{"formula": "Zn2Au2ZrMg", "sg": "P-3m1", "xc": "r2SCAN", "shear elastic modulus [GPa]": 40.6, "modulus of elasticity [GPa]": 107, "Poisson's ratio": 0.32, "density [g/cm^3]": 10.1, "incompressibility K [GPa]": 95.9, "elastic anisotropy index Aᵁ": 0.64}
{"formula": "CuSe6F2", "sg": "P-1", "xc": "r2SCAN+rVV10", "shear elastic modulus [GPa]": 10.0, "modulus of elasticity [GPa]": 26.2, "Poisson's ratio": 0.30, "density [g/cm^3]": 4.81, "incompressibility K [GPa]": 17.9, "elastic anisotropy index Aᵁ": 4.1}
{"formula": "C6H15BrN3NaO3", "sg": "P31c", "xc": "r2SCAN+rVV10", "shear elastic modulus [GPa]": 12.2, "modulus of elasticity [GPa]": 31.1, "Poisson's ratio": 0.28, "density [g/cm^3]": 1.93, "incompressibility K [GPa]": 23.0, "elastic anisotropy index Aᵁ": 0.34}
{"formula": "Ba2SrB2S6", "sg": "C2/m", "xc": "r2SCAN+rVV10", "shear elastic modulus [GPa]": 16.4, "modulus of elasticity [GPa]": 43.7, "Poisson's ratio": 0.33, "density [g/cm^3]": 3.50, "incompressibility K [GPa]": 41.9, "elastic anisotropy index Aᵁ": 3.7}
{"formula": "Au4IrSc5", "sg": "P4/mmm", "xc": "r2SCAN", "shear elastic modulus [GPa]": 38.3, "modulus of elasticity [GPa]": 104, "Poisson's ratio": 0.36, "density [g/cm^3]": 10.6, "incompressibility K [GPa]": 126, "elastic anisotropy index Aᵁ": 1.3}
{"formula": "Ta3AsP6O24", "sg": "R3", "xc": "r2SCAN", "shear elastic modulus [GPa]": 35.7, "modulus of elasticity [GPa]": 87.9, "Poisson's ratio": 0.23, "density [g/cm^3]": 4.08, "incompressibility K [GPa]": 54.3, "elastic anisotropy index Aᵁ": 0.79}
{"formula": "Cu3Ca4Ge", "sg": "Pmm2", "xc": "r2SCAN", "shear elastic modulus [GPa]": 22.4, "modulus of elasticity [GPa]": 57.2, "Poisson's ratio": 0.27, "density [g/cm^3]": 3.64, "incompressibility K [GPa]": 42.0, "elastic anisotropy index Aᵁ": 0.36}
{"formula": "Rh4GaSi3", "sg": "R3", "xc": "r2SCAN", "shear elastic modulus [GPa]": 77.4, "modulus of elasticity [GPa]": 205, "Poisson's ratio": 0.32, "density [g/cm^3]": 8.89, "incompressibility K [GPa]": 192, "elastic anisotropy index Aᵁ": 0.17}
{"formula": "Ni2Mg2La", "sg": "I4/mmm", "xc": "r2SCAN", "shear elastic modulus [GPa]": 19.5, "modulus of elasticity [GPa]": 53.2, "Poisson's ratio": 0.37, "density [g/cm^3]": 5.20, "incompressibility K [GPa]": 66.9, "elastic anisotropy index Aᵁ": 0.35}
{"formula": "WMoPt4", "sg": "P4/mmm", "xc": "r2SCAN", "shear elastic modulus [GPa]": 116, "modulus of elasticity [GPa]": 304, "Poisson's ratio": 0.32, "density [g/cm^3]": 19.2, "incompressibility K [GPa]": 276, "elastic anisotropy index Aᵁ": 0.36}
{"formula": "RhYAs", "sg": "P-62m", "xc": "r2SCAN", "shear elastic modulus [GPa]": 53.9, "modulus of elasticity [GPa]": 143, "Poisson's ratio": 0.32, "density [g/cm^3]": 8.05, "incompressibility K [GPa]": 132, "elastic anisotropy index Aᵁ": 0.40}
{"formula": "MoAs2O7", "sg": "P2_1/c", "xc": "r2SCAN+U+rVV10", "shear elastic modulus [GPa]": 18.7, "modulus of elasticity [GPa]": 46.5, "Poisson's ratio": 0.25, "density [g/cm^3]": 4.27, "incompressibility K [GPa]": 29.3, "elastic anisotropy index Aᵁ": 2.4}